With transition-state theory on RPBE//r2SCAN+rVV10, we obtain for the ligand transfer F* + CF3COOH → CF3COO* + HF, which hands CF3COO to a top Si atom (originally bonded to 3 O and 1 F) on α-cristobalite SiO₂(101) with 4.9 F atoms per nm² (1.63 nm² cell) (remark: r2SCAN+rVV10 missed its lab check on barriers) a log10 of the reaction rate per free site (s⁻¹) from the gas at 1 Torr and 150 °C of -17.8, a log10 of the reaction rate per free site (s⁻¹) from the gas at 1 Torr and 250 °C of -14.4 and a log10 of the reaction rate per free site (s⁻¹) from the gas at 1 Torr and 350 °C of -12.1.